DFT results

Calculations on the aqueous conversion of [Cu(NH3)3(H2O)3]³⁺ (octahedral, singlet) to [Cu(NH3)3(H2O)3]³⁺ (octahedral, triplet) with ωB97M-V/SMD//B3LYP-D4 with no outer waters (remark: not checked against measurements) yield a ΔG⦵ at 25 °C of 4.0 kJ/mol.
With HSE06 (partly with r²SCAN force constants) + T-matrix and Boltzmann transport, we obtain for an Y_In center in wurtzite InN (P6_3mc, No. 186) (charge state 0, defect concentration 1×10²⁰ cm⁻³, orientational average) (remark: the same calculation in r2SCAN missed its lab check) a κL reduction at 300 K of 27 % and an increase in thermal resistivity at 300 K of 2.8 m K/kW.
Calculations on an O atom (neighbours Ga at 1.86 Å (which has 4 O), Ga at 1.89 Å (5 O), Ga at 1.99 Å (4 O); 2.48 Å from the defect) at an O vacancy (charge +1; the missing O was bonded to 2 Ga and 1 Zn; nearest metals Ga at 1.6 Å, Zn at 1.8 Å, Ga at 3.1 Å, Zn at 3.3 Å and Ga at 3.5 Å) in amorphous GaZnO_x (Ga/Zn = 2/1) with DFT-r2SCAN (remark: a learned potential made the glass; this form is never the stable one in HSE06) yield a s-orbital spin population in the atom's PAW sphere of 0.014 electrons and a p component of the local spin magnetization in the PAW sphere of 0.076 electrons.
Calculations on the transition state of the gas-phase ligand exchange MoO2F2 + TiCl4 → MoO2ClF + TiCl3F (singlet path, step 2 of 2) with ωB97X-D3(BJ) yield a r(Ti–F) for the bond made in the reaction of 1.96 angstrom and a Ti-F Mayer bond order (bond formed by the reaction) of 0.43.
With rev-vdW-DF2, we obtain for H2O adsorbed on Mo(110) precovered with 3.6 PF3 per nm² (1.12 nm² cell) an adsorbate net charge from Bader charge analysis of 0.06 e, a work function change upon adsorption, ΔΦ of -0.08 eV and an upper end of the adsorbate's harmonic vibrational spectrum of 3484 cm⁻¹.
With HSE06 ΔSCF on r²SCAN geometries, we obtain for an In atom (neighbours O at 2.04, 2.09, 2.12 and 2.12 Å; nearest metal In at 3.10 Å; 3.42 Å from the defect) at interstitial H (charge +1; as a hydroxyl; nearest metals In at 2.6 Å, In at 2.6 Å, In at 2.6 Å, In at 2.7 Å and In at 2.8 Å) in non-crystalline In2O3 (remark: not checked against measurements; a learned potential made the glass; without the cell's charged background, about 0.2 eV higher per unit of positive charge) an In 3d XPS binding energy shift vs. the mean over In atoms in the defect-free film of 0.41 eV.
With DFT-r2SCAN, we obtain for a Zn atom (bonded to 4 O at 1.85 to 2.04 Å) in amorphous In-Zn oxide (In:Zn = 1:5) (defect-free, quenched sample 3) (remark: such values missed their lab check; a learned potential made the glass; the sign means little, as η is near 1) a zinc-67 quadrupolar coupling C_Q of -22.7 MHz and an EFG tensor asymmetry of 0.92.
Calculations on C on O's site next to Ga on Hf's site in HfZrO4 (Pc) (an ordered alloy, in its lowest form at each charge) with DFT-HSE06 (remark: not checked against measurements) yield a relaxation volume for q = +1, EF at the VBM of 3.7 Å^3, a relaxation volume for q = +1, EF at the CBM of 5.4 Å^3, a strain derivative of the defect formation energy, dE_f/dε, for biaxial tension in the (001) plane, q = +1, EF at the VBM of 25 meV/% and a dE_f/dε (uniaxial stress ∥ [100], tensile ε > 0, q = +1, EF = E_VBM) of -29 meV/%.
With transition-state theory with Eckart tunneling on ωB97M-V//ωB97X-D3(BJ), we obtain for the vapor-phase ligand metathesis of SiCl(CH3)3 with GeH4 giving SiH(CH3)3 and GeH3Cl (remark: not checked against measurements) a log₁₀ reaction probability per collision (100 °C, high-pressure limit) of -33.3, a log₁₀ reaction probability per collision (200 °C, high-pressure limit) of -27.0, a log₁₀ reaction probability per collision (300 °C, high-pressure limit) of -22.9 and a log₁₀ reaction probability per collision (400 °C, high-pressure limit) of -20.0.
With HSE06 + one-dimensional multiphonon theory, we obtain for a Sn_La center in A-type La2O3 (net spin moment: 0 μB for charge +1, 1 μB for charge 0, metastable defect configuration for charge 0) (remark: one charge is never the lowest (negative U); the carrier changes its orbital on the way; one vibration describes it poorly; the host also self-traps holes; other routes probably dominate; such values missed their lab check badly, and real capture can be far faster) a hole capture cross section by direct multiphonon emission at 300 K for the defect in charge state 0 of 7.7e-24 cm², a hole capture cross section by direct multiphonon emission at 450 K for the defect in charge state 0 of 7.6e-23 cm², a Cp (300 K, direct multiphonon capture, defect charge q = 0 before capture) of 6e-17 cm³/s and a local Arrhenius activation energy of the cross-section for capturing a hole at charge 0, near 300 K of 0.13 eV.
Calculations on the band of the Hf-Cl stretch of Cl bonded to Hf (mixed with the skeletal bend at Hf bonded to two Cl and three O; 2 modes per cell) at the reacting site before the step (O)2HfCl2* + H2O → (O)2HfCl(OH)* + HCl (earlier: HfCl4 binds at O-H and loses Cl as HCl, then the grafted group loses Cl as HCl to another O-H) on hydroxylated monoclinic HfO2(-111), with 2.3 terminal OH and 2.3 bridging OH per nm² (1.3 nm² cell) with rev-vdW-DF2 (remark: not checked against measurements; less sure, as it couples to atoms that were held) yield an IR intensity per cell with the field normal to the surface of 33 km/mol.
Calculations on an O vacancy holding one H in amorphous In-Ga oxide (In:Ga = 2:1) (mean over sites) with HISS + transition-state theory with r²SCAN prefactors (remark: a learned potential made the glass; not checked against measurements; in r2SCAN it would probably ionise first at some sites) yield a base-10 logarithm of the transition-state-theory rate (per second) of the lowest-barrier H hop between metal neighbors, q = +1, 100 °C of -10.4, a base-10 logarithm of the transition-state-theory rate (per second) of the lowest-barrier H hop between metal neighbors, q = +1, 250 °C of -3.6 and a base-10 logarithm of the transition-state-theory rate (per second) of the lowest-barrier H hop between metal neighbors, q = +1, 400 °C of 0.1.
With DFT-r2SCAN, we obtain for the S_O–S_O pair in zincite (ZnO) (most favourable atomic arrangement for each defect charge) (remark: not checked against measurements) a lowest eigenvalue of the elastic dipole tensor in charge state +2, with the Fermi level at the VBM (positive for lattice expansion) of 19.9 eV, an intermediate principal value of the elastic dipole tensor (positive = expansive) for charge state +2, Fermi level at the VBM of 29.2 eV and a highest elastic dipole principal value for the defect with charge +2, Fermi level at the top of the valence band (expansion positive) of 31.2 eV.
With rev-vdW-DF2, we obtain for the reaction Rh(CH2CHCHCH2)(Cp)* → Rh(CH2CHCHCH2)* + (Cp)* on Rh(111) (remark: this method missed its lab check; an adsorbate's ring lies on the surface, and has nearly left its metal; the saddle has no imaginary mode on a rigid slab) an activation barrier relative to the adsorbed reactant of 0.00 eV.
Calculations on an O atom (bonded to 1 In, 1 Ga and 2 Zn; 2.88 Å from the defect) at an O vacancy (charge 0; the missing O was bonded to 1 In, 1 Ga and 1 Zn; nearest metals Ga at 1.7 Å, Zn at 1.7 Å, In at 2.2 Å, In at 3.0 Å and Zn at 3.3 Å) in amorphous oxide with a metal composition of In:Ga:Zn = 2:1:3 with HSE06 on r²SCAN geometries (remark: such values missed their lab check; a learned potential made the glass) yield a ¹⁷O quadrupole coupling C_Q (eQV_zz/h) of -1.47 MHz.
With r²SCAN+rVV10, we obtain for polar orthorhombic ZrO2 (space group 29) with cation-site Zn at 3.12% and compensating O vacancies on 1.56% of the O sublattice (εxx = εyy = 0% referred to the polar phase's (001) plane, this phase's own lowest-energy orientation, one SQS realization, Zr31ZnO63) a cell volume divided by the number of cation sites of 33.91 Å^3 and an average biaxial film stress σf (compressive negative) of 0.0 GPa.